DFT results

Task: estimate the r2SCAN+rVV10 result for PuBrCl in P3m1, #156.
Answer: ρλ product along the least favorable axis 802 ×10⁻¹⁶ Ω m² and degree of spin polarization of the current 100 %

Q: What does DFT (r2SCAN) give for MgFeAl₄ in Pmma, #51?
A: The ρλ product along the least favorable axis is 25.6 ×10⁻¹⁶ Ω m² and the degree of spin polarization of the current is 45 %.

Q: What does DFT (r2SCAN) give for Y₂MnPt₃Si₄ in P-4m2, #115?
A: The ρλ product along the least favorable axis is 52.2 ×10⁻¹⁶ Ω m².

Q: What does DFT (r2SCAN) give for AlRhO4 in I41md?
A: The ρλ product along the least favorable axis is 161 ×10⁻¹⁶ Ω m².

Task: estimate the DFT (r2SCAN) result for ScPtB₄ in Pbam, #55.
Answer: ρλ product along the least favorable axis 22.5 ×10⁻¹⁶ Ω m²

Task: estimate the DFT (r2SCAN) result for Sr2AuGa in P21/m.
Answer: ρλ product along the least favorable axis 79.1 ×10⁻¹⁶ Ω m²

Task: estimate the DFT (r2SCAN) result for ScZrIn₃ in P2₁/c, #14.
Answer: ρλ product along the least favorable axis 39.5 ×10⁻¹⁶ Ω m²

Q: What does DFT (r2SCAN) give for SrW2Si2C in P4/mmm?
A: The ρλ product along the least favorable axis is 38.3 ×10⁻¹⁶ Ω m².

Task: estimate the DFT (r2SCAN) result for Ti₂Rh₅Al in Pbam, #55.
Answer: ρλ product along the least favorable axis 36.7 ×10⁻¹⁶ Ω m²

Q: What does DFT (r2SCAN) give for Ti2VGa3 in Immm?
A: The ρλ product along the least favorable axis is 31.8 ×10⁻¹⁶ Ω m².

Q: What does DFT (r2SCAN) give for VCrAl in P3m1, #156?
A: The ρλ product along the least favorable axis is 27.6 ×10⁻¹⁶ Ω m².

Q: What does r2SCAN+rVV10 give for Ni₅SnS₂ in I4/mmm, #139?
A: The ρλ product along the least favorable axis is 315 ×10⁻¹⁶ Ω m².

Task: estimate the DFT (r2SCAN) result for YMg₂Sn₂ in Cmcm, #63.
Answer: ρλ product along the least favorable axis 30.7 ×10⁻¹⁶ Ω m²

Task: estimate the DFT (r2SCAN) result for Sc4MgAg3 in Pmmm.
Answer: ρλ product along the least favorable axis 16.0 ×10⁻¹⁶ Ω m²

Q: What does DFT (r2SCAN) give for Zr₂Au₃ in I4/mmm, #139?
A: The ρλ product along the least favorable axis is 52.0 ×10⁻¹⁶ Ω m².

Task: estimate the DFT (r2SCAN) result for Ti4C2AsTe in P-6m2.
Answer: ρλ product along the least favorable axis 33.1 ×10⁻¹⁶ Ω m²